Calculated properties

compound  symmetry  method  result
LaNi4Si4  I4/m, No. 87  DFT-r2SCAN  n(La 5d) per atom summed over filled states 2.2; normalized first moment of the occupied La 5d projected density of states about E_F -2.82 eV; n(La 4f) per atom summed over filled states 0.2; normalized first moment of the occupied La 4f projected density of states about E_F -2.51 eV; n(Ni 3d) per atom summed over filled states 8.9; normalized first moment of the occupied Ni 3d projected density of states about E_F -2.77 eV
Ca2Pd3Si5  Ibam, No. 72  DFT-r2SCAN  spectral width of the indefinite-permittivity range 0.00 eV; average interband dielectric loss factor ε″ over the 800–2500 nm band 39
LuNi4Au  F-43m, No. 216  DFT-r2SCAN  ε_2^inter(3 eV) 7.8; ε_2^inter(5 eV) 6.4
La2Ni5Zn5  Pmmm, No. 47  DFT-r2SCAN  n(La 5d) per atom summed over filled states 2.7; normalized first moment of the occupied La 5d projected density of states about E_F -2.71 eV; n(La 4f) per atom summed over filled states 0.2; normalized first moment of the occupied La 4f projected density of states about E_F -1.80 eV; n(Ni 3d) per atom summed over filled states 9.0; normalized first moment of the occupied Ni 3d projected density of states about E_F -1.78 eV
CsYFeS3  P21/m  r2SCAN+rVV10  atomic volume 28 A^3/atom
ZrZnInGa  Pmmm, No. 47  DFT-r2SCAN  absolute value of the nuclear quadrupole coupling constant of zinc 14.3 MHz; highest-frequency Zn NQR line 4.23 MHz; electric field gradient V_zz at In 13.6 ×10²¹ V/m²; indium electric field gradient (EFG) asymmetry parameter 0.39; absolute value of the nuclear quadrupole coupling constant of indium 254 MHz; highest-frequency In NQR line 41.9 MHz
Y8GaGe3Te4  R-3m  r2SCAN+rVV10  n(Ge 4s) per atom summed over filled states 1.4; normalized first moment of the occupied Ge 4s projected density of states about E_F -7.82 eV; n(Ge 4p) per atom summed over filled states 3.3; normalized first moment of the occupied Ge 4p projected density of states about E_F -1.38 eV; n(Te 5s) per atom summed over filled states 1.6; normalized first moment of the occupied Te 5s projected density of states about E_F -11.80 eV
ordered Ba2NI0.2Br0.8  R-3m, No. 166  r2SCAN+rVV10  calculated band gap with SOC 1.22 eV
Hg3As2Br2  P-1, No. 2  r2SCAN+rVV10  m*_DOS (electrons) 0.56 m0; N_c at 300 K 1.1e+19 per cm³; ΔE to next CB 0.88 eV; hole effective mass 0.51 m0; m*_DOS,h 1.1 m0; effective density of states in the valence band at 300 K 3e+19 per cm³
La4Pd2In5  P2/m, No. 10  DFT-r2SCAN  mean Bader charge on lanthanum atoms 1.37 e; mean Bader charge on palladium atoms -1.17 e; mean Bader charge on indium atoms -0.63 e
Pd6In2B  Fm-3m, No. 225  DFT-r2SCAN  lightness (L*) 84; a* 0.00; b* 9; CIE 1976 a,b chroma 9
hcp elemental iron  P63/mmc, No. 194  DFT-r2SCAN  lightness (L*) 79; a* 4; b* 0.00; CIE 1976 a,b chroma 4